Task: estimate the DFT-r2SCAN result for MgMnVS₄ (space group Imm2) (at 600 kelvin).
Answer: median mean free path Λ of thermal energy carriers 25 nm, median heat-carrier speed 3.2 km/s and median phonon lifetime (heat-carrying modes) 6.6 ps

Task: estimate the DFT-r2SCAN result for Na₂Zn(SeO₄)₂·2H₂O (space group P1̄) (at 300 kelvin).
Answer: median mean free path Λ of thermal energy carriers 7.8 nm, median heat-carrier speed 2.5 km/s and median phonon lifetime (heat-carrying modes) 3.2 ps